Calculated properties

We ran r²SCAN on LaZnSi (space group I-4m2) and found that its product of resistivity and electron mean free path along the least favourable axis is 25.5 ×10⁻¹⁶ Ω m² and its current spin polarisation P is 1 %.

When Ca3Au2Bi2 (space group Cmmm) is calculated with r2SCAN+rVV10, the product of resistivity and electron mean free path along the least favourable axis is 33.8 ×10⁻¹⁶ Ω m².

We ran r2SCAN+U on SrCuRuO5 (space group C2/c) and found that its product of resistivity and electron mean free path along the least favourable axis is 58.9 ×10⁻¹⁶ Ω m² and its current spin polarisation P is 100 %.

We ran r²SCAN on RuAu5Zn6 (space group Cmmm) and found that its product of resistivity and electron mean free path along the least favourable axis is 19.2 ×10⁻¹⁶ Ω m².